{"compound": "Al4Se3SCl4", "space_group": "P3m1", "method": "rev-vdW-DF2", "remark": "doubtful", "orientationally averaged effective hole mass (harmonic average) [m_e]": 1.218}
{"compound": "Sn4InSr", "space_group": "Immm, #71", "method": "r2SCAN", "calculated VBM–CBM gap [eV]": 0.00}
{"compound": "In2CuLa", "space_group": "Cmcm, #63", "method": "PET-OMat-S (machine-learned potential)", "remark": "without LO-TO splitting", "top zone-centre optical mode [cm^-1]": 153}
{"compound": "Sn2GaPd9", "space_group": "I4mm, #107", "system": "neutral vacant Sn site (site 2 of 2), periodic cell with 24 atoms", "method": "r²SCAN+SOC", "density of electronic states g(E) within roughly 0.4 eV on either side of the Fermi level [states/eV per atom]": 0.652}
{"compound": "CoAl", "space_group": "P213", "method": "N12", "density of electronic states g(E) within roughly 0.4 eV on either side of the Fermi level [states/eV per atom]": 0.879}
{"compound": "Hf3Te", "space_group": "P1, #1", "system": "neutral vacant Te site, periodic cell with 32 atoms", "method": "PBEsol", "density of electronic states g(E) within roughly 0.4 eV on either side of the Fermi level [states/eV per atom]": 0.755}
{"compound": "Hg2CdAg3P3S12", "space_group": "C2, #5", "method": "r2SCAN", "orientationally averaged effective hole mass (harmonic average) [m_e]": 0.708, "alloy formation enthalpy from the I-4 parent compounds AgHgPS4 and AgCdPS4 [meV per atom]": -0.086}
{"compound": "cubic antiperovskite AlLa3N", "system": "Al-site Ga, 1 in every 8 substituted", "method": "r²SCAN+SOC", "density of electronic states g(E) within roughly 0.4 eV on either side of the Fermi level [states/eV per atom]": 0.516}